With DFT-r2SCAN, we obtain for SrAg2Ga (P63/mmc) an electrons per atom (filled shells, Ag 4d) of 9.8, a band centre from the Fermi level (filled shells, Ag 4d) of -5.19 eV, an electrons per atom (filled shells, Ga 4s) of 1.5, a band centre from the Fermi level (filled shells, Ga 4s) of -6.41 eV, an electrons per atom (filled shells, Ga 4p) of 3.0 and a band centre from the Fermi level (filled shells, Ga 4p) of -2.20 eV.
With DFT-r2SCAN, we obtain for ScPtGaSi (Amm2) an electrons per atom (filled shells, Sc 3d) of 1.9, a band centre from the Fermi level (filled shells, Sc 3d) of -2.77 eV, an electrons per atom (filled shells, Pt 5d) of 8.9, a band centre from the Fermi level (filled shells, Pt 5d) of -4.87 eV, an electrons per atom (filled shells, Ga 4s) of 1.1 and a band centre from the Fermi level (filled shells, Ga 4s) of -7.90 eV.
With DFT-r2SCAN, we obtain for Ca8Ag2Au (C2/m) an electrons per atom (filled shells, Ag 4d) of 9.9, a band centre from the Fermi level (filled shells, Ag 4d) of -5.07 eV, an electrons per atom (filled shells, Au 5d) of 9.9 and a band centre from the Fermi level (filled shells, Au 5d) of -4.99 eV.
Calculations on La2NiPd (P21/m) with DFT-r2SCAN yield an electrons per atom (filled shells, Pd 4d) of 9.2 and a band centre from the Fermi level (filled shells, Pd 4d) of -3.56 eV.
Calculations on Ta5VFe4 (P4/mmm) with DFT-r2SCAN yield an electrons per atom (filled shells, Ta 5d) of 4.0, a band centre from the Fermi level (filled shells, Ta 5d) of -2.61 eV, an electrons per atom (filled shells, V 3d) of 3.9, a band centre from the Fermi level (filled shells, V 3d) of -1.48 eV, an electrons per atom (filled shells, Fe 3d) of 6.8 and a band centre from the Fermi level (filled shells, Fe 3d) of -2.15 eV.
Calculations on Rb5Nb2S4Br9 (Immm) with r²SCAN+rVV10 yield an electrons per atom (filled shells, Rb 4p) of 6.0, a band centre from the valence band top (filled shells, Rb 4p) of -10.38 eV, an electrons per atom (filled shells, Nb 4d) of 3.9, an electrons per atom (filled shells, S 3p) of 4.2, an electrons per atom (filled shells, Br 4p) of 5.6 and a band centre from the valence band top (filled shells, Br 4p) of -2.33 eV.
With r²SCAN+rVV10, we obtain for C22H8I2O2 (P21/c) an electrons per atom (filled shells, I 5p) of 4.9 and a band centre from the valence band top (filled shells, I 5p) of -1.85 eV.
Calculations on RbInCrCl6 (C2) with r²SCAN+U+rVV10 yield an electrons per atom (filled shells, Rb 4p) of 6.0, a band centre from the valence band top (filled shells, Rb 4p) of -10.63 eV, an electrons per atom (filled shells, In 5s) of 0.8, a band centre from the valence band top (filled shells, In 5s) of -8.11 eV, an electrons per atom (filled shells, In 5p) of 1.4 and an electrons per atom (filled shells, Cr 3d) of 4.6.
Calculations on Ce(OH)2F (P21/m) with r²SCAN+U yield an electrons per atom (filled shells, H 1s) of 0.3, a band centre from the valence band top (filled shells, H 1s) of -7.79 eV, an electrons per atom (filled shells, F 2p) of 5.5 and a band centre from the valence band top (filled shells, F 2p) of -5.78 eV.
With r²SCAN+rVV10, we obtain for Te7O6F30 (P-1) an electrons per atom (filled shells, Te 5s) of 0.7, a band centre from the valence band top (filled shells, Te 5s) of -9.47 eV, an electrons per atom (filled shells, Te 5p) of 1.1, a band centre from the valence band top (filled shells, Te 5p) of -5.31 eV, an electrons per atom (filled shells, O 2p) of 5.0 and a band centre from the valence band top (filled shells, O 2p) of -1.95 eV.
Calculations on C12H12N2O5S (P-1) with r²SCAN+rVV10 yield an electrons per atom (filled shells, C 2p) of 2.7, a band centre from the valence band top (filled shells, C 2p) of -4.76 eV, an electrons per atom (filled shells, H 1s) of 0.6, a band centre from the valence band top (filled shells, H 1s) of -5.97 eV, an electrons per atom (filled shells, O 2p) of 4.9 and a band centre from the valence band top (filled shells, O 2p) of -3.24 eV.
With DFT-r2SCAN, we obtain for SrPdAg2In (Imm2) an electrons per atom (filled shells, Pd 4d) of 9.5, a band centre from the Fermi level (filled shells, Pd 4d) of -2.68 eV, an electrons per atom (filled shells, Ag 4d) of 9.8, a band centre from the Fermi level (filled shells, Ag 4d) of -4.91 eV, an electrons per atom (filled shells, In 5s) of 1.5 and a band centre from the Fermi level (filled shells, In 5s) of -5.43 eV.
With r²SCAN+U, we obtain for CaFe4O6 (Cmcm) an electrons per atom (filled shells, Fe 3d) of 5.9, a band centre from the valence band top (filled shells, Fe 3d) of -5.30 eV, an electrons per atom (filled shells, O 2p) of 5.2 and a band centre from the valence band top (filled shells, O 2p) of -4.22 eV.
Calculations on Nb3Rh3Pd2 (Pmmm) with DFT-r2SCAN yield an electrons per atom (filled shells, Nb 4d) of 4.1, a band centre from the Fermi level (filled shells, Nb 4d) of -2.68 eV, an electrons per atom (filled shells, Rh 4d) of 8.2, a band centre from the Fermi level (filled shells, Rh 4d) of -2.98 eV, an electrons per atom (filled shells, Pd 4d) of 9.1 and a band centre from the Fermi level (filled shells, Pd 4d) of -3.96 eV.
With DFT-r2SCAN, we obtain for Ba3Sr3In2Ga (P-62m) an electrons per atom (filled shells, Ba 5p) of 6.0, a band centre from the Fermi level (filled shells, Ba 5p) of -14.18 eV, an electrons per atom (filled shells, In 5s) of 1.7, a band centre from the Fermi level (filled shells, In 5s) of -4.97 eV, an electrons per atom (filled shells, In 5p) of 3.3 and a band centre from the Fermi level (filled shells, In 5p) of -0.89 eV.
With r²SCAN+U, we obtain for CuNi2AsO6 (P1) an electrons per atom (filled shells, Cu 3d) of 9.2, a band centre from the valence band top (filled shells, Cu 3d) of -3.63 eV, an electrons per atom (filled shells, Ni 3d) of 8.1, a band centre from the valence band top (filled shells, Ni 3d) of -3.12 eV, an electrons per atom (filled shells, As 4s) of 0.7 and a band centre from the valence band top (filled shells, As 4s) of -9.93 eV.
With r²SCAN+rVV10, we obtain for MgS2O6F2 (P-3) an electrons per atom (filled shells, S 3p) of 1.2, a band centre from the valence band top (filled shells, S 3p) of -5.92 eV, an electrons per atom (filled shells, O 2p) of 4.9, a band centre from the valence band top (filled shells, O 2p) of -2.55 eV, an electrons per atom (filled shells, F 2p) of 5.4 and a band centre from the valence band top (filled shells, F 2p) of -4.50 eV.
Calculations on RhAl2 (I4/mmm) with DFT-r2SCAN yield an electrons per atom (filled shells, Rh 4d) of 8.5, a band centre from the Fermi level (filled shells, Rh 4d) of -3.31 eV, an electrons per atom (filled shells, Al 3p) of 2.1 and a band centre from the Fermi level (filled shells, Al 3p) of -4.47 eV.
With r²SCAN+rVV10, we obtain for LaInCl4 (Pnma) an electrons per atom (filled shells, La 5d) of 1.5, an electrons per atom (filled shells, La 4f) of 0.2, a band centre from the valence band top (filled shells, La 4f) of -3.00 eV, an electrons per atom (filled shells, In 5s) of 1.9, a band centre from the valence band top (filled shells, In 5s) of -2.07 eV and an electrons per atom (filled shells, In 5p) of 0.7.
Calculations on Rb2TcOCl5 (I4mm) with r²SCAN+rVV10 yield an electrons per atom (filled shells, Cl 3p) of 5.5 and a band centre from the valence band top (filled shells, Cl 3p) of -2.70 eV.
With DFT-r2SCAN, we obtain for Na6AuF12 (P-1) an electrons per atom (filled shells, Au 5d) of 7.9, a band centre from the valence band top (filled shells, Au 5d) of -6.53 eV, an electrons per atom (filled shells, F 2p) of 5.6 and a band centre from the valence band top (filled shells, F 2p) of -2.24 eV.
Calculations on GaSnI2Cl (Cmcm) with r²SCAN+rVV10 yield an electrons per atom (filled shells, I 5p) of 5.2, a band centre from the valence band top (filled shells, I 5p) of -2.22 eV, an electrons per atom (filled shells, Cl 3p) of 5.4 and a band centre from the valence band top (filled shells, Cl 3p) of -3.48 eV.
Calculations on ScMg6Ag (P-6m2) with DFT-r2SCAN yield an electrons per atom (filled shells, Sc 3d) of 2.3, a band centre from the Fermi level (filled shells, Sc 3d) of -1.02 eV, an electrons per atom (filled shells, Ag 4d) of 9.9 and a band centre from the Fermi level (filled shells, Ag 4d) of -5.04 eV.
Calculations on Sr3Ga2(SeO3)6 (R-3c) with DFT-r2SCAN yield an electrons per atom (filled shells, O 2p) of 4.9 and a band centre from the valence band top (filled shells, O 2p) of -2.51 eV.
With DFT-r2SCAN, we obtain for TaNbGaB (P-3m1) an electrons per atom (filled shells, Ga 4p) of 2.1, a band centre from the Fermi level (filled shells, Ga 4p) of -2.68 eV, an electrons per atom (filled shells, B 2p) of 2.5 and a band centre from the Fermi level (filled shells, B 2p) of -3.12 eV.
With DFT-r2SCAN, we obtain for SrPdCu2Ga4 (R-3m) an electrons per atom (filled shells, Ga 4p) of 2.4 and a band centre from the Fermi level (filled shells, Ga 4p) of -3.31 eV.
With DFT-r2SCAN, we obtain for TiNbIn2 (P4/mmm) an electrons per atom (filled shells, Ti 3d) of 2.8, a band centre from the Fermi level (filled shells, Ti 3d) of -1.43 eV, an electrons per atom (filled shells, Nb 4d) of 4.5, a band centre from the Fermi level (filled shells, Nb 4d) of -1.89 eV, an electrons per atom (filled shells, In 5s) of 1.0 and a band centre from the Fermi level (filled shells, In 5s) of -6.60 eV.
Calculations on Ca2Pt4P3 (I-4m2) with DFT-r2SCAN yield an electrons per atom (filled shells, Pt 5d) of 9.0, a band centre from the Fermi level (filled shells, Pt 5d) of -3.89 eV, an electrons per atom (filled shells, P 3p) of 3.9 and a band centre from the Fermi level (filled shells, P 3p) of -4.81 eV.
Calculations on Cs4La3YO8 (R-3m) with DFT-r2SCAN yield an electrons per atom (filled shells, Y 4d) of 1.2, a band centre from the valence band top (filled shells, Y 4d) of -1.35 eV, an electrons per atom (filled shells, O 2p) of 5.0 and a band centre from the valence band top (filled shells, O 2p) of -0.97 eV.
With DFT-r2SCAN, we obtain for ordered Hf0.25Ti0.75In (Pmma) an electrons per atom (filled shells, Hf 5d) of 3.2, a band centre from the Fermi level (filled shells, Hf 5d) of -2.06 eV, an electrons per atom (filled shells, Ti 3d) of 2.9, a band centre from the Fermi level (filled shells, Ti 3d) of -1.53 eV, an electrons per atom (filled shells, In 5s) of 1.1 and a band centre from the Fermi level (filled shells, In 5s) of -6.48 eV.
Calculations on HgCd2Te2Se (Cmc21) with r²SCAN+rVV10 yield an electrons per atom (filled shells, Te 5p) of 5.0, a band centre from the valence band top (filled shells, Te 5p) of -2.01 eV, an electrons per atom (filled shells, Se 4p) of 5.1 and a band centre from the valence band top (filled shells, Se 4p) of -2.43 eV.
With DFT-r2SCAN, we obtain for V6PdSn (Pm-3) an electrons per atom (filled shells, Sn 5p) of 3.2 and a band centre from the Fermi level (filled shells, Sn 5p) of -3.69 eV.